Relaxed structures from a DFT study of SiCl4 adsorbed on Ni/Si-terminated NiSi(111) precovered with 1.9 (EtCp) per nm²

They can include metastable forms and reference structures, such as a clean host or a free molecule. Learned potentials proposed many of the starting structures, and made any amorphous part.

A slab (C21Cl4H27Ni56Si65), relaxed in rev-vdW-DF2 with the first 68 atoms held:
173
Lattice="12.7812 0 0 -2.3901 12.0786 0 0 0 27.5" pbc="T T F"
Si 12.391 1.375 6
Si 5.402 4.395 6
Si 11.195 7.415 6
Si 4.207 10.434 6
Ni 7.761 0.351 6.214
Ni 0.773 3.371 6.214
Ni 6.566 6.391 6.214
Ni -0.422 9.41 6.214
Si 2.795 2.331 6.349
Si 8.588 5.351 6.349
Si 1.6 8.37 6.349
Si 7.393 11.39 6.349
Si 8.068 2.721 6.425
Si 1.08 5.741 6.425
Si 6.873 8.76 6.425
Si -0.115 11.78 6.425
Ni 10.09 1.681 6.56
Ni 3.102 4.701 6.56
Ni 8.895 7.721 6.56
Ni 1.907 10.74 6.56
Si 5.46 0.657 6.774
Si 11.253 3.677 6.774
Si 4.265 6.697 6.774
Si 10.058 9.716 6.774
Ni 4.741 2.824 7.511
Ni 10.534 5.844 7.511
Ni 3.546 8.863 7.511
Ni 9.339 11.883 7.511
Ni 1.213 1.257 7.78
Ni 7.007 4.277 7.78
Ni 0.018 7.296 7.78
Ni 5.811 10.316 7.78
Si 7.483 0.404 8.517
Si 0.494 3.424 8.517
Si 6.288 6.443 8.517
Si -0.701 9.463 8.517
Ni 8.646 2.4 8.731
Ni 1.658 5.42 8.731
Ni 7.451 8.439 8.731
Ni 0.463 11.459 8.731
Si 10.668 1.36 8.866
Si 3.16 1.75 8.942
Si 3.68 4.379 8.866
Si 8.953 4.77 8.942
Si 9.473 7.399 8.866
Si 1.965 7.789 8.942
Si 2.485 10.419 8.866
Si 7.758 10.809 8.942
Ni 5.182 0.71 9.077
Ni 10.975 3.73 9.077
Ni 3.987 6.749 9.077
Ni 9.78 9.769 9.077
Si 6.345 2.706 9.291
Si -0.643 5.725 9.291
Si 5.15 8.745 9.291
Si -1.838 11.765 9.291
Ni -0.167 1.853 10.028
Ni 5.627 4.873 10.028
Ni -1.362 7.892 10.028
Ni 4.432 10.912 10.028
Ni 9.087 0.286 10.296
Ni 2.099 3.305 10.296
Ni 7.892 6.325 10.296
Ni 0.903 9.345 10.296
Si 8.368 2.453 11.033
Si 1.38 5.472 11.033
Si 7.173 8.492 11.033
Si 0.185 11.512 11.033
Ni 3.734 1.426 11.235
Ni 8.341 10.503 11.245
Ni 9.538 4.466 11.273
Ni 2.542 7.494 11.264
Si 5.737 0.365 11.412
Si 11.549 3.375 11.417
Si 4.525 6.397 11.42
Si 9.831 6.837 11.417
Si 10.344 9.446 11.409
Si 2.861 9.824 11.439
Si 11.045 0.76 11.505
Si 4.044 3.77 11.47
Ni 6.081 2.714 11.566
Ni -0.937 5.743 11.556
Ni 4.886 8.757 11.571
Ni -2.096 11.797 11.604
Si 7.253 4.731 11.727
Si 6.076 10.77 11.731
Si 1.448 1.738 11.775
Si 0.269 7.735 11.789
Ni 0.704 3.904 12.538
Ni 7.641 0.878 12.597
Ni 6.423 6.922 12.601
Ni -0.53 9.92 12.607
Ni 9.948 2.345 12.83
Ni 2.95 5.307 12.844
Ni 8.724 8.376 12.806
Ni 1.747 11.36 12.802
Si 3.412 1.313 13.639
Ni 10.269 6.416 13.612
Ni 3.397 9.407 13.646
Si 8.023 10.456 13.647
Ni 11.603 0.43 13.741
Ni 4.615 3.357 13.679
Si 9.132 4.374 13.65
Si 2.225 7.378 13.663
Ni 6.847 4.69 13.872
Si -0.569 5.321 13.922
Ni 5.686 10.738 13.871
Ni 1.08 1.73 13.956
Si 6.771 2.484 14.027
Si 11.886 2.822 14.036
Ni -0.115 7.573 13.971
Si 5.551 8.535 14.026
Si 10.653 8.704 13.966
Si 3.642 11.718 14.028
Si 4.826 5.689 14.053
Si -1.366 11.588 14.058
Si 9.33 0.638 14.223
Si 2.395 3.546 14.223
Si 8.072 6.695 14.23
Si 1.161 9.652 14.212
C 7.129 1.634 15.739
C -1.034 10.646 15.735
C 6.207 0.387 15.826
C 5.894 7.695 15.75
C 10.831 9.391 15.77
C 4.99 6.437 15.852
C 0.404 10.086 15.944
C 8.567 1.08 15.958
C 7.337 7.153 15.972
H 5.224 0.608 16.27
H 3.997 6.641 16.281
H 9.859 9.573 16.256
C -1.099 8.334 16.424
H 9.221 1.794 16.485
H 6.883 2.353 16.542
H 7.987 7.882 16.482
H 5.644 8.42 16.546
H 7.674 10.616 16.488
H 1.061 10.761 16.518
H 9.017 4.885 16.608
C 5.832 5.465 16.626
H 2.219 8.1 16.599
C 0.194 8.733 16.574
H -1.291 11.336 16.558
C 4.654 11.471 16.578
C 7.125 5.859 16.721
H 0.846 5.967 16.688
H 11.285 7.37 16.744
C 5.953 11.851 16.679
H 5.44 4.521 17.014
H 4.255 10.525 16.953
C 1.321 8.016 17.245
C 7.071 11.072 17.302
C 8.251 5.125 17.376
Cl 2.575 1.672 17.506
H 10.927 0.591 17.58
C 1.06 6.554 17.596
H 7.885 4.162 17.768
H 6.649 10.232 17.88
H 1.936 6.108 18.089
H 9.332 6.877 18.128
H 1.58 8.592 18.156
C 8.011 11.908 18.177
H 0.202 6.451 18.278
C 8.924 5.925 18.5
H 8.776 11.268 18.643
H 9.756 5.354 18.938
H 9.851 0.342 18.98
Cl 4.96 0.186 19.294
Si 2.994 0.732 19.265
H 8.207 6.157 19.301
Cl -0.55 11.136 19.445
Cl 2.613 1.988 20.825

A slab (C21Cl4H27Ni56Si65), relaxed in rev-vdW-DF2 with the first 68 atoms held:
173
Lattice="12.7812 0 0 -2.3901 12.0786 0 0 0 27.5" pbc="T T F"
Si 12.391 1.375 6
Si 5.402 4.395 6
Si 11.195 7.415 6
Si 4.207 10.434 6
Ni 7.761 0.351 6.214
Ni 0.773 3.371 6.214
Ni 6.566 6.391 6.214
Ni -0.422 9.41 6.214
Si 2.795 2.331 6.349
Si 8.588 5.351 6.349
Si 1.6 8.37 6.349
Si 7.393 11.39 6.349
Si 8.068 2.721 6.425
Si 1.08 5.741 6.425
Si 6.873 8.76 6.425
Si -0.115 11.78 6.425
Ni 10.09 1.681 6.56
Ni 3.102 4.701 6.56
Ni 8.895 7.721 6.56
Ni 1.907 10.74 6.56
Si 5.46 0.657 6.774
Si 11.253 3.677 6.774
Si 4.265 6.697 6.774
Si 10.058 9.716 6.774
Ni 4.741 2.824 7.511
Ni 10.534 5.844 7.511
Ni 3.546 8.863 7.511
Ni 9.339 11.883 7.511
Ni 1.213 1.257 7.78
Ni 7.007 4.277 7.78
Ni 0.018 7.296 7.78
Ni 5.811 10.316 7.78
Si 7.483 0.404 8.517
Si 0.494 3.424 8.517
Si 6.288 6.443 8.517
Si -0.701 9.463 8.517
Ni 8.646 2.4 8.731
Ni 1.658 5.42 8.731
Ni 7.451 8.439 8.731
Ni 0.463 11.459 8.731
Si 10.668 1.36 8.866
Si 3.16 1.75 8.942
Si 3.68 4.379 8.866
Si 8.953 4.77 8.942
Si 9.473 7.399 8.866
Si 1.965 7.789 8.942
Si 2.485 10.419 8.866
Si 7.758 10.809 8.942
Ni 5.182 0.71 9.077
Ni 10.975 3.73 9.077
Ni 3.987 6.749 9.077
Ni 9.78 9.769 9.077
Si 6.345 2.706 9.291
Si -0.643 5.725 9.291
Si 5.15 8.745 9.291
Si -1.838 11.765 9.291
Ni -0.167 1.853 10.028
Ni 5.627 4.873 10.028
Ni -1.362 7.892 10.028
Ni 4.432 10.912 10.028
Ni 9.087 0.286 10.296
Ni 2.099 3.305 10.296
Ni 7.892 6.325 10.296
Ni 0.903 9.345 10.296
Si 8.368 2.453 11.033
Si 1.38 5.472 11.033
Si 7.173 8.492 11.033
Si 0.185 11.512 11.033
Ni 9.525 4.464 11.25
Ni 2.542 7.468 11.242
Ni 3.744 1.454 11.261
Ni 8.342 10.507 11.265
Si 5.724 0.355 11.42
Si 11.024 0.8 11.432
Si 11.532 3.404 11.416
Si 4.06 3.779 11.429
Si 4.543 6.406 11.402
Si 10.364 9.428 11.405
Si 9.85 6.804 11.488
Si 2.855 9.81 11.462
Ni 6.08 2.711 11.567
Ni -0.903 5.755 11.602
Ni 4.89 8.753 11.566
Ni -2.128 11.794 11.567
Si 6.059 10.771 11.728
Si 1.474 1.698 11.754
Si 7.258 4.735 11.801
Si 0.252 7.774 11.762
Ni -0.491 9.951 12.54
Ni 7.622 0.883 12.602
Ni 0.66 3.874 12.601
Ni 6.451 6.917 12.61
Ni 9.928 2.349 12.823
Ni 2.93 5.286 12.799
Ni 8.763 8.412 12.8
Ni 1.759 11.345 12.839
Ni 11.463 0.389 13.635
Ni 4.584 3.362 13.635
Si 9.241 4.436 13.643
Si 2.211 7.32 13.646
Si 7.945 10.425 13.646
Si 3.414 1.327 13.67
Ni 10.416 6.486 13.722
Ni 3.43 9.373 13.674
Ni 1.068 1.51 13.904
Ni -0.121 7.771 13.938
Ni 5.658 10.717 13.875
Si -1.783 11.353 13.948
Si 6.75 2.505 14.018
Si 11.86 2.662 14.023
Ni 6.912 4.73 14.002
Si -0.172 5.554 14.029
Si 4.831 5.694 13.954
Si 10.693 8.871 14.032
Si 3.636 11.715 14.041
Si 5.577 8.512 14.055
Si 9.265 0.657 14.232
Si 2.328 3.566 14.224
Si 8.174 6.744 14.205
Si 1.217 9.558 14.158
C 7.075 1.641 15.743
C 0.153 4.661 15.721
C 6.174 0.382 15.839
C 12.009 3.419 15.819
C 5.063 6.346 15.761
C 5.951 7.626 15.755
C 1.583 4.09 15.947
C 7.41 7.118 15.944
C 8.518 1.102 15.97
H 11.014 3.652 16.229
H 5.178 0.586 16.263
C 5.981 5.263 16.271
H 4.126 6.462 16.326
H 2.251 4.82 16.434
C 7.266 5.705 16.444
H 9.17 1.827 16.485
H -0.08 5.379 16.53
H 6.817 2.351 16.551
C 0.041 2.452 16.631
H 5.62 4.278 16.575
H 9.339 5.226 16.606
H 8.039 7.774 16.565
H 5.674 8.306 16.58
H 7.827 10.947 16.62
C 4.623 11.489 16.616
H 3.151 1.726 16.676
C 1.336 2.832 16.739
C 5.915 11.883 16.715
H 12.418 1.52 17.035
H 4.23 10.543 17
H 8.248 3.907 17.078
C 8.392 4.998 17.13
C 2.437 2.102 17.438
Cl 0.18 10.583 17.375
C 7.04 11.152 17.375
Cl 1.9 7.734 17.654
H 6.683 10.172 17.733
Cl -1.432 7.701 17.829
H 2.02 1.218 17.944
H 3.687 3.827 17.952
H 10.445 0.83 18.202
Si 0.25 8.757 18.277
C 3.21 2.966 18.443
C 7.671 11.933 18.537
C 8.506 5.435 18.6
H 8.62 6.525 18.686
H 4.002 2.377 18.93
H 8.513 11.374 18.971
H 9.38 4.965 19.075
H 2.541 3.355 19.226
H 7.608 5.144 19.164
H 9.323 0.039 19.332
Cl 0.359 9.024 20.296

A slab (C21Cl4H27Ni56Si65), relaxed in rev-vdW-DF2 with the first 68 atoms held:
173
Lattice="12.7812 0 0 -2.3901 12.0786 0 0 0 27.5" pbc="T T F"
Si 12.391 1.375 6
Si 5.402 4.395 6
Si 11.195 7.415 6
Si 4.207 10.434 6
Ni 7.761 0.351 6.214
Ni 0.773 3.371 6.214
Ni 6.566 6.391 6.214
Ni -0.422 9.41 6.214
Si 2.795 2.331 6.349
Si 8.588 5.351 6.349
Si 1.6 8.37 6.349
Si 7.393 11.39 6.349
Si 8.068 2.721 6.425
Si 1.08 5.741 6.425
Si 6.873 8.76 6.425
Si -0.115 11.78 6.425
Ni 10.09 1.681 6.56
Ni 3.102 4.701 6.56
Ni 8.895 7.721 6.56
Ni 1.907 10.74 6.56
Si 5.46 0.657 6.774
Si 11.253 3.677 6.774
Si 4.265 6.697 6.774
Si 10.058 9.716 6.774
Ni 4.741 2.824 7.511
Ni 10.534 5.844 7.511
Ni 3.546 8.863 7.511
Ni 9.339 11.883 7.511
Ni 1.213 1.257 7.78
Ni 7.007 4.277 7.78
Ni 0.018 7.296 7.78
Ni 5.811 10.316 7.78
Si 7.483 0.404 8.517
Si 0.494 3.424 8.517
Si 6.288 6.443 8.517
Si -0.701 9.463 8.517
Ni 8.646 2.4 8.731
Ni 1.658 5.42 8.731
Ni 7.451 8.439 8.731
Ni 0.463 11.459 8.731
Si 10.668 1.36 8.866
Si 3.16 1.75 8.942
Si 3.68 4.379 8.866
Si 8.953 4.77 8.942
Si 9.473 7.399 8.866
Si 1.965 7.789 8.942
Si 2.485 10.419 8.866
Si 7.758 10.809 8.942
Ni 5.182 0.71 9.077
Ni 10.975 3.73 9.077
Ni 3.987 6.749 9.077
Ni 9.78 9.769 9.077
Si 6.345 2.706 9.291
Si -0.643 5.725 9.291
Si 5.15 8.745 9.291
Si -1.838 11.765 9.291
Ni -0.167 1.853 10.028
Ni 5.627 4.873 10.028
Ni -1.362 7.892 10.028
Ni 4.432 10.912 10.028
Ni 9.087 0.286 10.296
Ni 2.099 3.305 10.296
Ni 7.892 6.325 10.296
Ni 0.903 9.345 10.296
Si 8.368 2.453 11.033
Si 1.38 5.472 11.033
Si 7.173 8.492 11.033
Si 0.185 11.512 11.033
Ni 9.537 4.464 11.245
Ni 2.54 7.465 11.235
Ni 3.735 1.454 11.263
Ni 8.342 10.506 11.273
Si 5.72 0.359 11.418
Si 11.026 0.798 11.415
Si 11.542 3.409 11.407
Si 4.056 3.785 11.44
Si 4.542 6.405 11.412
Si 10.352 9.413 11.417
Si 9.851 6.799 11.507
Si 2.849 9.81 11.469
Ni 6.081 2.719 11.572
Ni -0.9 5.758 11.604
Ni 4.886 8.753 11.565
Ni -2.133 11.782 11.554
Si 7.272 4.731 11.728
Si 6.058 10.77 11.728
Si 1.462 1.696 11.797
Si 0.253 7.776 11.776
Ni -0.491 9.942 12.536
Ni 7.618 0.883 12.601
Ni 0.665 3.884 12.612
Ni 6.446 6.917 12.595
Ni 9.919 2.337 12.803
Ni 2.945 5.325 12.802
Ni 8.753 8.382 12.832
Ni 1.754 11.347 12.843
Ni 11.464 0.377 13.607
Ni 4.596 3.37 13.648
Si 9.216 4.415 13.647
Si 2.219 7.354 13.641
Si 7.938 10.414 13.65
Si 3.421 1.341 13.659
Ni 10.41 6.466 13.745
Ni 3.42 9.399 13.676
Ni 6.879 4.699 13.864
Ni 5.653 10.732 13.874
Si -1.763 11.361 13.916
Ni 1.08 1.537 13.985
Si 6.748 2.497 14.028
Si 11.847 2.67 13.959
Si 4.837 5.679 14.039
Ni -0.115 7.766 13.958
Si 5.576 8.525 14.021
Si 10.692 8.86 14.036
Si 3.631 11.731 14.049
Si -0.168 5.545 14.076
Si 9.269 0.659 14.228
Si 2.362 3.616 14.207
Si 8.133 6.672 14.223
Si 1.199 9.583 14.217
C 5.936 7.682 15.734
C 6.189 0.397 15.849
C 7.092 1.655 15.751
C 12.032 3.338 15.767
C 0.171 4.591 15.751
C 5.008 6.441 15.837
C 1.609 4.024 15.942
C 8.536 1.114 15.97
C 7.37 7.121 15.957
H 5.198 0.597 16.283
H 11.066 3.51 16.267
H 4.02 6.673 16.266
C 0.106 2.26 16.383
H 9.186 1.84 16.485
H 6.842 2.379 16.549
C 1.402 2.653 16.536
H 8.809 4.525 16.492
H 2.265 4.683 16.533
H 8.028 7.837 16.477
H 5.696 8.408 16.531
H 3.432 2.03 16.565
H -0.076 5.272 16.586
C 5.837 5.456 16.609
H 7.836 10.934 16.595
C 4.643 11.497 16.612
H -0.315 11.962 16.585
H 12.487 1.294 16.694
C 7.139 5.825 16.696
C 5.936 11.892 16.709
H 5.431 4.519 17.001
H 4.252 10.55 16.993
C 2.527 1.922 17.197
C 8.256 5.036 17.309
C 7.064 11.158 17.361
C 2.273 0.451 17.509
H 9.785 6.59 17.455
Cl 1.551 7.826 17.478
H 6.703 10.186 17.736
H 7.831 4.237 17.939
H 3.147 -0.001 18.002
H 10.517 0.828 18.144
H 2.773 2.473 18.127
C 9.258 5.876 18.107
H 1.408 0.323 18.178
C 7.723 11.947 18.501
H 10.019 5.23 18.572
H 8.759 6.444 18.907
H 8.555 11.376 18.938
Si 2.56 7.409 19.196
Cl 4.327 8.43 19.223
H 9.388 0.086 19.299
Cl 2.954 5.408 19.303
Cl 1.44 7.958 20.806

A slab (C21Cl4H27Ni56Si65), relaxed in rev-vdW-DF2 with the first 68 atoms held:
173
Lattice="12.7812 0 0 -2.3901 12.0786 0 0 0 27.5" pbc="T T F"
Si 12.391 1.375 6
Si 5.402 4.395 6
Si 11.195 7.415 6
Si 4.207 10.434 6
Ni 7.761 0.351 6.214
Ni 0.773 3.371 6.214
Ni 6.566 6.391 6.214
Ni -0.422 9.41 6.214
Si 2.795 2.331 6.349
Si 8.588 5.351 6.349
Si 1.6 8.37 6.349
Si 7.393 11.39 6.349
Si 8.068 2.721 6.425
Si 1.08 5.741 6.425
Si 6.873 8.76 6.425
Si -0.115 11.78 6.425
Ni 10.09 1.681 6.56
Ni 3.102 4.701 6.56
Ni 8.895 7.721 6.56
Ni 1.907 10.74 6.56
Si 5.46 0.657 6.774
Si 11.253 3.677 6.774
Si 4.265 6.697 6.774
Si 10.058 9.716 6.774
Ni 4.741 2.824 7.511
Ni 10.534 5.844 7.511
Ni 3.546 8.863 7.511
Ni 9.339 11.883 7.511
Ni 1.213 1.257 7.78
Ni 7.007 4.277 7.78
Ni 0.018 7.296 7.78
Ni 5.811 10.316 7.78
Si 7.483 0.404 8.517
Si 0.494 3.424 8.517
Si 6.288 6.443 8.517
Si -0.701 9.463 8.517
Ni 8.646 2.4 8.731
Ni 1.658 5.42 8.731
Ni 7.451 8.439 8.731
Ni 0.463 11.459 8.731
Si 10.668 1.36 8.866
Si 3.16 1.75 8.942
Si 3.68 4.379 8.866
Si 8.953 4.77 8.942
Si 9.473 7.399 8.866
Si 1.965 7.789 8.942
Si 2.485 10.419 8.866
Si 7.758 10.809 8.942
Ni 5.182 0.71 9.077
Ni 10.975 3.73 9.077
Ni 3.987 6.749 9.077
Ni 9.78 9.769 9.077
Si 6.345 2.706 9.291
Si -0.643 5.725 9.291
Si 5.15 8.745 9.291
Si -1.838 11.765 9.291
Ni -0.167 1.853 10.028
Ni 5.627 4.873 10.028
Ni -1.362 7.892 10.028
Ni 4.432 10.912 10.028
Ni 9.087 0.286 10.296
Ni 2.099 3.305 10.296
Ni 7.892 6.325 10.296
Ni 0.903 9.345 10.296
Si 8.368 2.453 11.033
Si 1.38 5.472 11.033
Si 7.173 8.492 11.033
Si 0.185 11.512 11.033
Ni 9.537 4.464 11.245
Ni 2.54 7.465 11.235
Ni 3.736 1.455 11.263
Ni 8.342 10.506 11.273
Si 5.72 0.359 11.418
Si 11.026 0.798 11.415
Si 11.542 3.409 11.407
Si 4.056 3.785 11.44
Si 4.542 6.404 11.412
Si 10.352 9.414 11.416
Si 9.851 6.799 11.507
Si 2.849 9.81 11.469
Ni 6.081 2.719 11.572
Ni -0.9 5.758 11.604
Ni 4.886 8.753 11.565
Ni -2.133 11.782 11.554
Si 7.272 4.731 11.728
Si 6.057 10.77 11.729
Si 1.462 1.697 11.796
Si 0.253 7.776 11.776
Ni -0.491 9.942 12.536
Ni 7.619 0.883 12.601
Ni 0.666 3.885 12.612
Ni 6.446 6.917 12.595
Ni 9.92 2.338 12.803
Ni 2.945 5.324 12.803
Ni 8.753 8.383 12.831
Ni 1.755 11.348 12.843
Ni 11.465 0.379 13.608
Ni 4.596 3.37 13.648
Si 9.217 4.416 13.647
Si 2.219 7.354 13.641
Si 7.939 10.415 13.65
Si 3.421 1.341 13.66
Ni 10.41 6.467 13.744
Ni 3.421 9.399 13.676
Ni 6.88 4.699 13.866
Ni 5.654 10.732 13.875
Si -1.763 11.362 13.916
Ni 1.08 1.537 13.984
Si 6.748 2.497 14.029
Si 11.847 2.671 13.96
Si 4.838 5.679 14.038
Ni -0.115 7.767 13.958
Si 5.577 8.525 14.021
Si 10.692 8.861 14.036
Si 3.631 11.732 14.049
Si -0.167 5.547 14.075
Si 9.27 0.66 14.228
Si 2.362 3.615 14.209
Si 8.134 6.673 14.223
Si 1.2 9.584 14.219
C 5.937 7.681 15.733
C 6.191 0.396 15.849
C 7.094 1.655 15.752
C 12.031 3.342 15.768
C 0.171 4.594 15.751
C 5.01 6.44 15.836
C 1.609 4.026 15.944
C 8.538 1.115 15.97
C 7.372 7.123 15.956
H 5.2 0.595 16.284
H 11.064 3.516 16.266
H 4.023 6.669 16.266
C 0.102 2.265 16.39
H 9.188 1.84 16.486
H 6.843 2.378 16.55
C 1.399 2.657 16.542
H 8.825 4.541 16.491
H 2.264 4.686 16.533
H 8.029 7.839 16.476
H 5.696 8.408 16.53
H 3.428 2.029 16.572
H -0.076 5.276 16.586
C 5.841 5.454 16.606
H 7.843 10.941 16.593
C 4.646 11.495 16.609
H -0.324 11.965 16.598
H 12.482 1.3 16.701
C 7.142 5.825 16.694
C 5.939 11.891 16.707
H 5.437 4.516 16.996
H 4.256 10.547 16.988
C 2.523 1.925 17.205
C 8.26 5.039 17.308
C 7.068 11.157 17.357
C 2.265 0.455 17.521
H 9.775 6.605 17.482
Cl 1.597 7.845 17.493
H 6.71 10.181 17.726
H 7.837 4.231 17.928
H 3.138 0.003 18.015
H 2.77 2.478 18.133
C 9.249 5.88 18.123
H 1.399 0.331 18.189
H 10.511 0.827 18.155
C 7.72 11.942 18.505
H 10.011 5.236 18.587
H 8.739 6.436 18.924
H 8.553 11.371 18.941
Si 2.614 7.417 19.205
Cl 4.382 8.435 19.229
H 9.381 0.072 19.302
Cl 3.003 5.415 19.3
Cl 1.503 7.963 20.823
